## TeSe2 (C2), at 8 gigapascals
r2SCAN+D3(BJ) results
unit cell dimension a: 6.591 Å
unit-cell parameter b: 3.806 Å
lattice constant c: 5.572 Å
mass per unit volume: 6.784 g/cm³
mean nearest-neighbor separation: 2.773 Å
relative volume variation: -19.29 %

## WIrCu (P4/nmm), cell parameters taken from RuIrCu
r2SCAN results
calculated E_gap: 0.00 eV

## SrAgRhH6 (F-43m)
PBEsol results
volume: 10.1 Å3/atom

## Au3Ge (Pm-3m)
rev-vdW-DF2 results
N(E) within ~0.2 eV of EF: 0.299 states/eV per atom